{"compound": "CdZn3S3Te", "space_group": "Cm", "method": "PET-MAD-S 1.6+D3(BJ) (machine-learned potential)", "lowest optical phonon at the zone centre (negative if imaginary) [cm⁻¹]": 30.73}